{"compound": "Ti5WZn2", "space_group": "I4/mmm", "method": "r2SCAN+SOC", "mean density of states in a window of roughly ±0.2 eV centred on EF [states/eV per atom]": 1.278}
{"compound": "CrPdP", "space_group": "P-62m", "system": "(10-10) surface plane, 21.9 Å film", "method": "HISS", "calculated Eg [eV]": 0.0}
{"compound": "Be8HfZr3", "space_group": "Fmmm", "method": "OFR2", "remark": "doubtful: it includes the strain energy of another functional's geometry", "mixing energy relative to Be2Hf and Be2Zr in the P6/mmm structure [meV per atom]": 0.857}
{"compound": "Co2Al5", "space_group": "P63/mmc", "system": "Pb_Co (12-fold site), 1 in 8", "method": "optB86b-vdW", "remark": "doubtful: it includes the strain energy of another functional's geometry", "ΔE_sub [eV]": 5.2}
{"compound": "Hf3C2O", "space_group": "C2/m", "system": "(100) surface plane, 4.9 Å film", "method": "DFT-r2SCAN", "E_surf [J m⁻²]": 2.8}
{"compound": "Tl2SeI4", "space_group": "I4/mmm", "system": "(101) surface, 5.9 Å film", "method": "HISS", "conduction band minimum below the vacuum level [eV]": 3.6}
{"compound": "Ca2MnSbO6", "space_group": "C2/m", "method": "DFT-HSE06", "remark": "not the ground state", "calculated largest energy gap near the Fermi level [eV]": 2.381, "calculated highest occupied to lowest unoccupied eigenvalue gap [eV]": 2.381, "highest spin moment of any atom [Bohr magnetons]": 3.494}
{"compound": "CdHg4S2Se3", "space_group": "Imm2", "system": "(100) surface plane, 6.4 Å film", "method": "DFT-PBEsol", "conduction band minimum below the vacuum level [eV]": 4.6}
{"compound": "In6AlSb7", "space_group": "R3", "system": "Vac_Sb (q = 0) (site 3 of 3), 42-atom cell", "method": "DFT-HSE06", "remark": "doubtful", "calculated largest energy gap near the Fermi level [eV]": 0.551, "calculated highest occupied to lowest unoccupied eigenvalue gap [eV]": 0.000}
{"compound": "ZrTaC", "space_group": "P2/m", "method": "DFT-HSE06", "mean density of states in a window of roughly ±0.4 eV centred on EF [states/eV per atom]": 0.444, "mixing energy relative to Zr2C and Ta2C in the P-3m1 structure [meV per atom]": 45.14}
{"compound": "hexagonal Laves phase Be2Re", "system": "(10-10) surface plane, 11.3 Å film", "method": "HISS", "work function φ [eV]": 4.7}
{"compound": "InGa7P7As", "space_group": "Cm", "method": "DFT-r2SCAN", "unit cell dimension a [Å]": 7.821, "b [Å]": 15.65, "cell length c [Å]": 5.535}
{"compound": "Pm2O3", "space_group": "P-3m1", "system": "neutral Pm interstitial, 30-atom cell", "method": "DFT-r2SCAN", "remark": "doubtful; 4f moments left out", "total spin magnetic moment of the cell [Bohr magnetons]": 0.627, "highest spin moment of any atom [Bohr magnetons]": 0.228}
{"compound": "triclinic BiTaO4", "system": "Sb_Bi (site 2 of 2), 1 in 4", "method": "DFT-r2SCAN", "ΔE_sub [eV]": 0.4}
{"compound": "CuInSi2O6", "space_group": "R3", "system": "Cd_Cu, 1 in 4", "method": "MACE-MPA-0 (machine-learned potential)", "ΔE_sub [eV]": -0.2}
{"compound": "Ta5Nb2Ni6", "space_group": "R-3m", "system": "(10-11) surface, 8.3 Å film", "method": "DFT-HSE06", "remark": "doubtful: it includes the strain energy of another functional's geometry", "E_surf [J m⁻²]": 2.9}
{"compound": "Cr4Ga", "space_group": "I4/m", "system": "vanadium dopant on a chromium site, 5% V", "method": "HISS", "remark": "doubtful: the average over energy may be far from the value at the Fermi level itself, and can even change the other way", "mean density of states in a window of roughly ±0.4 eV centred on EF [states/eV per atom]": 0.368}
{"compound": "Sc3SeS2", "space_group": "Immm", "method": "DFT-r2SCAN", "mean density of states in a window of roughly ±0.4 eV centred on EF [states/eV per atom]": 0.546}
{"compound": "Eu3Cu2Zn2P4", "space_group": "P-3m1", "system": "Sb_P (4-fold site), 1 in 12", "method": "DFT-PBEsol", "mean density of states in a window of roughly ±0.4 eV centred on EF [states/eV per atom]": 1.742, "spin polarization around the Fermi energy [%]": 94.88, "total spin magnetic moment of the cell [Bohr magnetons]": 62.98, "highest spin moment of any atom [Bohr magnetons]": 6.769}
{"compound": "TiPt5", "space_group": "Cmmm", "method": "DFT-HSE06", "remark": "doubtful: it includes the strain energy of another functional's geometry", "enthalpy of formation [eV atom⁻¹]": -0.7}
{"compound": "ZrNb3Al2C2", "space_group": "P3m1", "system": "(11-20) surface plane, 4.7 Å film", "method": "DFT-r2SCAN", "work function φ [eV]": 3.6}
{"compound": "La3PdGe3", "space_group": "Imm2", "method": "BEEF-vdW", "remark": "doubtful: it includes the strain energy of another functional's geometry", "enthalpy of formation [eV atom⁻¹]": -0.8}
{"compound": "Ba2Ag2Zn4GaPb", "space_group": "C2", "method": "MS1", "remark": "doubtful: it includes the strain energy of another functional's geometry", "enthalpy of formation [eV atom⁻¹]": -0.3}
{"compound": "Hf2VS3Se3", "space_group": "P1", "system": "neutral Se vacancy (site 2 of 3), 36-atom cell", "method": "HSE06+D3(BJ)", "mean density of states in a window of roughly ±0.4 eV centred on EF [states/eV per atom]": 0.015, "total spin magnetic moment of the cell [Bohr magnetons]": 6, "highest spin moment of any atom [Bohr magnetons]": 1.864}